crystal  space group  functional  formation enthalpy [eV per atom]  experiment
TiV₁₉O₂₀  I4  r2SCAN+U  -2.1  -
In2TeSe  R3m  r2SCAN+rVV10  -0.5  -
MgFe₂Ir₄Be  I4₁/amd  r²SCAN  -0.3  -
Sc3FeCo8  R3m  r²SCAN  -0.2  -
BaSrTiO₄  Pnma  r²SCAN  -3.3  BaSrTiO4 (phase not stated): formation enthalpy -3.37 eV/atom
Sc₄In₂N₃  P3̄m1  r²SCAN  -1.6  -
MnSi₂O₆  C2/c  r²SCAN  -2.6  -
Co₃Pt₇Ga₂  P3̄m1  r²SCAN  -0.2  -